Calculated properties

| compound | symmetry | system | method | remark | result |
|---|---|---|---|---|---|
| breaking of the Si-O bond in a cluster model of SiO2, Si(OH)3-OSiH3, by HF with H3O⁺ participation in the aqueous phase | - | with 3 extra water molecules treated explicitly, 1 mol L⁻¹ preassembled etchant, via an associative pathway | PBE0-D3(BJ)/SMD//B3LYP-D4 | this method missed its lab check; the change with temperature is unreliable | log10 of the reaction rate per bond in 1/s from the Eyring equation at 80 °C with the preassociated etchant complex at 1 M 1.4 |
| unsupported single-layer h-BN containing one N monovacancy (V_N) with a single He atom on it | - | the relaxed defect's two sides differ, and one is called the upper, in its physisorption well on the upper side | r2SCAN+rVV10 | - | height above the sheet's mid-plane 2.88 Å; lateral distance d_lat to the centre of the defect 2.21 angstrom; net Bader charge of helium 0.00 e; smallest separation between the guest helium and any boron atom of the host sheet 3.32 angstrom; smallest separation between the guest helium and any nitrogen atom of the host sheet 3.28 angstrom; maximum displacement of the membrane atoms 0.01 angstrom |
| a-In–Ga–Zn–O with cation ratio In:Ga:Zn = 1:1:2 | - | Ga atom (bonded to 4 O; 2.78 Å from the defect) at interstitial H (charge -1; as a hydroxyl; nearest metals Zn at 2.4 Å, Zn at 2.4 Å, Zn at 2.5 Å, Ga at 2.8 Å and In at 3.0 Å) | HSE06 on r2SCAN geometries | such values missed their lab check; a learned potential made the glass; it may ionize in a larger cell; metals trap two of the electrons, and in HSE06 such forms are almost never as stable as charge +1 | C_Q (e²qQ/h) of ⁷¹Ga 6.8 MHz |
| gas-phase ion-pair dissociation e⁻ + RuOF4 → RuOF3⁺ + F⁻ + e⁻ | - | - | PBE0-D3(BJ)//ωB97X-D3(BJ) | not checked against measurements | thermodynamic threshold energy at 0 K 10.46 eV |
| surface decomposition of SiH3* to SiH2* + H* on the Si termination of CoSi2(111) | - | - | harmonic transition-state theory on r2SCAN+rVV10//rev-vdW-DF2 | the same calculation in rev-vdW-DF2 missed its lab check on barriers | log10(k1/s⁻¹), forward step, T = 200 °C 11.1; log10(k1/s⁻¹), forward step, T = 300 °C 11.3; log10(k1/s⁻¹), forward step, T = 400 °C 11.5; log10 of the site-normalized backward rate constant in s⁻¹ at unit coverages, 300 °C 7.3 |
| In2O3 in the amorphous state | - | In atom (bonded to 6 O at 2.12 to 2.36 Å), no defects, quench #4 | HSE06 on r2SCAN geometries | such values missed their lab check, which had only other elements; a learned potential made the glass | quadrupole coupling constant C_Q of ¹¹⁵In 210 MHz |
| osmium | P63/mmc | freestanding NW (wire axis ∥ [0001], D = 0.73 nm), 13 atoms/cell, 300 K, I ∥ wire axis | DFT-r2SCAN | not checked against measurements; magnetic here, unlike the bulk, perhaps spuriously; functionals differ widely on its moments; a lower magnetic state may have been missed | ballistic Landauer conductance 5.51 G₀; ballistic conductance normalised to cross-sectional area 1.01 ×10¹⁵ S/m²; (G_bal/A)/(G_bal/A)_bulk 0.702; fraction of bulk conductivity at the same constant scattering time 0.350; percentage of ballistic conductance carried by majority-spin electrons 81 % |
| CdMg3 | P63/mmc | geometry optimized at the r²SCAN level | r2SCAN with spin–orbit coupling + Boltzmann transport with a constant mean free path | the same calculation in r2SCAN missed its lab check | apparent carrier conc. n_Hall at 295 K (from magnitude of avg. RH) 3.03 ×10²² cm⁻³; Hall mobility at 295 K divided by the mean free path in nm 1.43 cm2/V·s |
| gaseous ethylbenzene (PhEt) | - | C atom (bonded to 3 H and C), isolated molecule | r2SCAN ΔSCF on r2SCAN+rVV10 geometries | - | C 1s core ionization energy (vacuum-level reference, calibrated using one measured peak) 290.45 eV; C 1s chemical shift referenced to the carbon atom bonded to 4 H in the free CH4 molecule -0.39 eV; initial-state contribution to the carbon 1s chemical shift from carbon with 4 bonded hydrogen neighbours in CH4 vapour 0.35 eV; final-state relaxation contribution to the C 1s chemical shift from carbon bonded to 4 hydrogen atoms in the free CH4 molecule -0.74 eV |
| fragmentation Ta(NH)I4(a) → TaI4(a) + NH(a) on (10-11)-oriented ε-TaN with nitrogen termination | - | - | optB88-vdW//rev-vdW-DF2 | this method puts whole depositions too far uphill | ΔE of reaction with adsorbates at infinite separation -0.16 eV |
| elementary step CH3NH2(ad) → CH3(ad) + NH2(ad) on HfSi(210) terminated by Si atoms (axis order b < c < a) | - | - | RPBE//rev-vdW-DF2 | not checked against measurements | ΔE of reaction with adsorbates at infinite separation 0.49 eV |
| Ni(CH3N(CH3)CH2C(CH3)O) adsorbed on Ni/Si-terminated NiSi(010) (axes b < a < c) | - | - | optB88-vdW//rev-vdW-DF2 | the same calculation in rev-vdW-DF2 missed its lab check | E_form (ref. Ni(s), CH4(g), H2O(g), NH3(g), H2(g)) 2.18 eV |
| CH3CH2CH3(a) → CH3CH2CH2(a) + H(a) on the Si-terminated (112) face of the tetragonal polymorph of MoSi2 | - | - | harmonic transition-state theory on RPBE//rev-vdW-DF2 | - | log10 of the site-normalized backward rate constant in s⁻¹ at unit coverages, 300 °C -5.5; log10 of the reactive sticking probability at 300 °C -18.1 |
| surface-bound SiH2Cl2 on silicon-terminated Mo3Si(110) | - | - | RPBE//rev-vdW-DF2 | the same calculation in rev-vdW-DF2 missed its lab check on binding energies; some starts fell apart, so it may be short-lived | G_ads (harmonic), 10 Pa, 200 °C 0.50 eV; G_ads (harmonic), 10 Pa, 300 °C 0.77 eV; G_ads (harmonic), 10 Pa, 400 °C 1.03 eV |
| molybdenum phosphide | P-6m2 | vacancy-mediated aluminum diffusion, P-site substitutional–vacancy pair, vacancy also on the P site | DFT-r2SCAN | this method missed its lab check | activation energy of diffusion at a fixed vacancy concentration 1.96 eV |
| bond scission of adsorbed RhI2 that gives RhI* and I* on rhodium (111) | - | - | rev-vdW-DF2 | this method missed its lab check; the saddle has no imaginary mode on a rigid slab | energy barrier for the surface reaction from the adsorbed initial state 0.36 eV |
| In-doped 3C-SiC (F-43m) with 6.25% of the Si sites substituted (3.0×10²¹ cm⁻³) | - | periodic neutral impurities, r2SCAN lattice of the undoped host, spin-orbit coupling neglected | TASK on r2SCAN geometries | not checked against measurements | scattering potential of the dopant for valence band holes (product of cell volume and r.m.s. matrix element, wave vector change 1.02 Å⁻¹, 0.17 eV from the band edge) 79 eV Å³ |
| bare monoclinic ZrO2(-111) | - | Si atom (in C3H9Si; bonded to 3 C, and to O of the surface) of the adsorbed product of the step SiMe3(NMe2) → SiMe3* + NMe2*, coverage 0.75 per nm² | r2SCAN ΔSCF on r2SCAN+rVV10 geometries | not checked against measurements; the product may have lower forms | Si 2p3/2 XPS chemical shift vs. Si bonded to N and 3 C in gas-phase DMATMS 0.05 eV; initial-state part of the Si 2p3/2 shift (relative to Si bonded to N and 3 C in gaseous SiMe3(NMe2)) 1.03 eV; final-state (screening) part of the Si 2p3/2 shift (relative to Si bonded to N and 3 C in gaseous SiMe3(NMe2)) -0.98 eV |
| the gas-phase dissociation Al(OH2) → Al + H2O | - | - | B2GP-PLYP-D3(BJ)//ωB97X-D3(BJ) | not checked against measurements; a structure keeps a stray imaginary mode; the neutral has a lower form | bond dissociation energy (BDE) at 0 K 0.30 eV |
| a-SiO2 with OH coverage of 4.1 nm⁻² | - | Hf atom (bonded to 4 I, and to 2 O of the surface) of intact adsorbed HfI4, adsorption density 0.69 nm⁻² | r2SCAN on r2SCAN+rVV10 geometries | one small patch, and a learned potential made the glass; the surface is metastable, as it has a lower form | ground-state QTAIM charge of Hf 2.15 e; Bader charge on core-ionised Hf, counting the hole's positive charge 1.95 e; gain in QTAIM electron population of the adsorbate due to the core hole (exaggerates the charge transfer) 0.14 |
| tetragonal (P42/nmc) Hf0.5Zr0.5O2:La with La at a cation-site fraction of 6.25% and compensating V_O at an O-site fraction of 1.56% | - | -2% biaxial strain relative to the polar phase's (001) plane, lowest-energy orientation for this phase, one Hf15Zr15La2O63 SQS cell | r2SCAN+rVV10 | - | V/N_cation 33.12 Å³; mean in-plane stress (tensile positive) -7.9 GPa |
| a-In–Ga–Zn–O with cation ratio In:Ga:Zn = 4:1:1 | - | Zn atom (neighbours O at 1.90, 1.96, 2.03 and 2.16 Å; nearest metal Zn at 3.04 Å; 4.82 Å from the defect) at an O vacancy (charge +1; the missing O was bonded to 2 In and 1 Ga; nearest metals In at 1.5 Å, Ga at 2.6 Å, In at 2.7 Å, Zn at 3.2 Å and In at 4.7 Å) | DFT-r2SCAN | a learned potential made the glass; this form is never the stable one in HSE06 | integrated s spin density within the atom's PAW sphere 0.003 electrons; spin-up minus spin-down p occupancy of the atom's PAW sphere 0.002 electrons; d component of the site-projected spin magnetisation (PAW sphere) 0.000 electrons |
| gas-phase reaction MoCpEt(CO)3 → MoCpH(CO)3 + C2H4 | - | - | PBE0-D3(BJ) | not checked against measurements | one-step enthalpic barrier at 298 K 195.4 kJ/mol; single-step entropy of the transition state relative to the reactants at 298 K and 1 bar 8 J/(mol K) |
| amorphous In-Ga-Zn oxide (In:Ga:Zn = 5:1:6) | - | O atom (bonded to 4 In; 2.82 Å from the defect) at an O vacancy (charge +2; the missing O was bonded to 2 In and 1 Zn; nearest metals Zn at 2.1 Å, In at 2.4 Å, In at 2.4 Å, Zn at 3.0 Å and In at 3.3 Å) | LAK on r2SCAN geometries | such values missed their lab check; a learned potential made the glass; includes a lasting rearrangement of the glass | NQCC C_Q for ¹⁷O 0.97 MHz |
| initially unpassivated, dimerized silicon (100) in the buckled p(2×2) structure, after taking up 5.1 HCl per nm² by adsorption | - | A = 1.18 nm² per surface cell | r2SCAN+rVV10 | a rebuilt layer, which a real surface needn't reach | number of severed backbonds in the slab cell 2 |
| adsorbed CN on the (111) surface of copper | - | lateral cell area: 0.9 nm² | optB88-vdW//rev-vdW-DF2 | the surface itself rearranges | adsorbate formation energy, averaged over all adsorbates at 7.8/nm², with respect to CH4(g), NH3(g) and H2(g) 2.82 eV |
| CSi3Y5 | P63/mcm | geometry optimized at the r²SCAN level | r2SCAN with spin–orbit coupling + Boltzmann transport with a constant mean free path | not checked against measurements | Δρ⊥/ρ0 (orbital, averaged over three axes, Bλ = 100 T·nm) 2.8 %; Δρ⊥/ρ0 (orbital, averaged over three axes, Bλ = 1000 T·nm) 61 %; longitudinal Lorentz-force magnetoresistance Δρ/ρ0 (three-axis mean, B × mean free path = 100 T nm) 1.4 %; longitudinal Lorentz-force magnetoresistance Δρ/ρ0 (three-axis mean, B × mean free path = 1000 T nm) 23 % |
| zinc-blende AlAs | F-43m | C on Al's site, neutral, 1 unpaired electron, 1e20 defects/cm³, 300 K, relaxation-time approximation | r2SCAN + T-matrix and Boltzmann transport | this method missed its lab check; leaves out scattering by the defect's spin or reorientation; the change in the bonds probably reaches beyond the atoms calculated | frequency below which phonons contribute 50% of κL 2.0 THz; cutoff phonon mean free path for 50% accumulation of κ_lat 250 nm |
| an O vacancy near the interface of HfO2/SiO2 on Si(110) | - | 4.8 Å into the amorphous HfO2 from interface 2, the first interface of SiO2 with HfO2, at a site bonded to 3 Hf | DFT-HSE06 | one site in one model; this method missed its lab check | Fermi contact coupling of 177Hf at the atom carrying the most spin, charge state +1 458.6 MHz |
| aqueous Si-Sn scission with HF2⁻ as the etching species (SiH3-SnH3 cluster for SiGeSn) | - | extra explicit waters: 3, etchant: 1 M, mechanism: associative | ωB97M-V/SMD//B3LYP-D4 | this method missed its lab check | G_rel of the reactant complex (RC) at 25 °C, with the infinitely separated reactants set to zero 29.6 kJ/mol; ΔG_TS1 relative to the sum of the isolated reactants (Si–F bond making, T = 25 °C) 59.9 kJ/mol; ΔG of the first intermediate (adduct) vs. separated reactants at 25 °C 38.9 kJ/mol; Gibbs energy of the 2nd intermediate with respect to the infinitely separated reactants at 25 °C (bond ruptured, new group attached to the centre) 38.2 kJ/mol; Gibbs energy at 25 °C of the third reaction intermediate (bond broken, new group bonded to the center) minus that of the separated reactants 30.2 kJ/mol; fourth transition-state free energy with respect to infinitely separated reactants (hydrogen transfer, 25 °C) 42.5 kJ/mol |
| appearance of Br⁺ from gaseous CBrI2 under electron impact (co-products: CI2 + 2 e⁻) | - | - | PBE0-D3(BJ)//ωB97X-D3(BJ) | not checked against measurements | thermodynamic threshold energy at 0 K 14.40 eV |
| TiO + F channel of gas-phase TiOF dissociation | - | - | r2SCAN-D4//ωB97X-D3(BJ) | not checked against measurements; an electronic state is unsure | bond dissociation energy (BDE) at 0 K 5.84 eV |